Simulation summary

- monoclinic Na₃Li₂RuO₄ (No. 5): DFT-HSE06 density 3.139 g/cm³, mean distance to the nearest neighbour 2.017 Å, lattice constant a 5.317 Å, lattice constant b 9.748 Å, lattice constant c 5.329 Å, β of the conventional cell 108.3 °
- cubic MgZrPdCu (No. 216): DFT-PBEsol volume 16.4 Å³ per atom
- K4CdBi2 (R-3m), (11-20) surface, 12.2 Å film: DFT-HSE06 surface energy 0.23 J/m²
- hexagonal SrAuSi (No. 187), Cd-for-Au substitution, 1 out of 8: DFT-PBEsol density of states within about 0.4 eV of the Fermi level 0.527 states/eV per atom